We ran DFT (r2SCAN) on O on the F site (OF) in alpha-CaF2 (global-minimum configuration found for each charge state) (remark: a doubtful state; not checked against measurements) and found that its (+/0) charge transition level above the VBM is 0.95 eV, its pressure dependence of the (+1/0) level above E_V, d(E_T − E_V)/dP is -32 meV/GPa and its pressure coefficient of E_C − ε(+1/0) is 99 meV/GPa.

When bulk diffusion of Cl in Mo is calculated with DFT (r2SCAN) (remark: this method missed its lab check), the excess energy of Cl on a substitutional site over the most favorable Cl configuration there is 0.00 eV and the energy of the Cl interstitial/interstitialcy relative to the lowest-energy Cl configuration there is 2.98 eV.